Calculated properties

At the r2SCAN ΔSCF level, a Pt atom (bonded to 1 N at 1.96 Å, 7 Pt at 2.71 to 2.83 Å and 1 Hf at 3.50 Å; bonded to the added N; in the electrode's outer plane) at interstitial N (0.9 Å outside the electrode's outer plane) in a stack of amorphous HfO2 between Pt(111) electrodes (remark: atoms' shifts narrowly missed their lab check; one small model of the interface; the stack has a lower, rebuilt form) shows a core-level Pt 4f binding-energy shift (relative to the same atom without the defect) of 0.74 eV.